Computed values

β-Si3N4(0001) slab capped with 6.0 NH2/nm² and 6.0 NH/nm², etch step (*N)2SiF2 + HCl(g) + H2O(g) → (*N)SiClF2 + *NH + H2O(g) (HCl breaking the Si-N back bond, with H2O as the proton's relay; once the site has reacted with 1 HF; the site also has a dative bond to *NH2), supercell cross-section 1.50 nm² by r²SCAN+rVV10 → product Si-Cl bond length (new bond) 2.43 Å, product N-H bond length (new bond) 1.02 Å
α-SiO2 (cristobalite) (101) functionalized with 4.9 NH2 groups per nm², etch step (*O)2SiF2 + HCl(g) → (*O)SiClF2 + *OH (HCl breaking the Si-O back bond; once the site has reacted with 1 HF), supercell cross-section 1.63 nm² by r²SCAN+rVV10 (remark: the surface is metastable, as it has a lower form) → product Si-Cl bond length (new bond) 2.06 Å, product O-H bond length (new bond) 0.97 Å